When the gas-phase reaction SiCl4 + HBr → SiBrCl3 + HCl is calculated with CCSD(T)//ωB97X-D3(BJ) (remark: the same calculation in ωB97M-V missed its lab check on activation energies; its basis overbinds saddles with such heavy atoms, so the barrier is probably too low), the activation enthalpy at 298 K (from separated reactants, singlet path) is 178.9 kJ/mol. When sulfur on the oxygen site next to an oxygen vacancy (S_O–V_O) in monoclinic HfO2 (space group P21/c, #14) (charge +1, spin 1/2, on the O site with 3 Hf at a mean 2.08 Å and the O site with 3 Hf at a mean 2.08 Å, about C1 symmetry, nucleus: Hf with 6 O at 2.03 to 2.28 Å and 1 S at 2.50 Å, 5.95 Å from the atom with the most spin) is calculated with HSE06 (remark: hardly checked against measurements for such a metal; the orbital term is left out, and may be large; the isotropic part lacks core polarization), the isotropic ¹⁷⁷Hf hyperfine coupling a is 45.2 MHz and the axial ¹⁷⁷Hf hyperfine coupling b (A∥ = a + 2b) is 2.56 MHz. When polar orthorhombic (Pca21) ZrO2 with Nd on 6.25% of the cation sites and compensating vacancies on 1.56% of the O sites (clamped to the polar phase's (111) plane at -2% biaxial strain, in its own lowest orientation, one quasi-random Zr30Nd2O63 cell) is calculated with r2SCAN (remark: not checked against measurements), the shortest edge of the pseudocubic cell is 5.085 Å, the middle edge of the pseudocubic cell is 5.119 Å and the longest edge of the pseudocubic cell is 5.263 Å. We ran HSE06 on r²SCAN geometries on P substituting for C at the 30° C-core basal Shockley partial in SiC (space group P63mc, #186) (4H polytype, Burgers vector 1/3⟨1-100⟩, line along ⟨11-20⟩, glide plane (0001), core structure: glide set, with its core atoms paired along the line, one defect per 12.3 Å of line) (remark: the same calculation in r2SCAN missed its lab check in Si) and found that its binding energy to the dislocation (positive if they attract, charge +1) is 1.29 eV.